Calculated properties

MnFe6Co in I4/mmm, Ru substituting for Fe (next to 8 Fe), 1 in 24 by GAM → density of states within about 0.4 eV of the Fermi level 0.883 states/eV per atom, spin polarisation near the Fermi level -34.42 %, net spin moment of the cell 80.66 μB, largest spin moment on one atom 2.930 μB
Al1 F5 H2 K2 O1 in Cmcm, orthorhombic, Ga_Al center, 1 in 4 by DFT (PBEsol) → calculated widest gap near the Fermi level 5.596 eV, calculated gap between filled and empty levels 5.596 eV
In3GaSeS3 in Pm, Pb substituting for In (next to 1 In and 3 S), 1 in 12 by optPBE-vdW (remark: doubtful: it includes the strain energy of another functional's geometry) → substitution energy 1.06 eV
Cd3 S3 Te1 Zn1 in P1, triclinic, Ag_Cd center (site 2 of 6), 1 in 12 by DFT (LDA) (remark: doubtful: it includes the strain energy of another functional's geometry) → substitution energy 1.16 eV
Ag2CdP2S6 in C2/c, sheet, 2 layers by rVV10 → ionization potential 6.28 eV
Mo4 S5 Se5 W1 in Cm, monoclinic, two-dimensional crystal, 2 layers by r²SCAN+D3(BJ) (remark: doubtful) → electron affinity 4.32 eV
Ca1 Rh1 Si1 in P4/nmm, tetragonal by hybrid DFT (HSE06) → calculated band gap 0.00 eV
Ga5 In1 Se5 Te1, V_Ga⁰ center (site 4 of 5) in a sheet, 36-atom cell by HISS (remark: doubtful) → electron affinity 5.54 eV
Ir1 Si1 Zr1 in Pnma, orthorhombic, (100) slab, 13.0 Å film by hybrid DFT (HSE06) (remark: doubtful: it includes the strain energy of another functional's geometry) → surface energy 2.70 J/m²
Cu3 F8 Zn1 in Cm, monoclinic, Ag_Cu center (site 2 of 3), 1 in 9 by LDA+U → largest spin moment on one atom 0.826 μB
Ag1 Cu1 in P4/nmm, tetragonal, (100) slab, 7.1 Å film by hybrid DFT (HSE06) → work function 4.03 eV
Au1 Bi2 Sr1 in P4/nmm, tetragonal by DFT (PBEsol) → calculated band gap 0.00 eV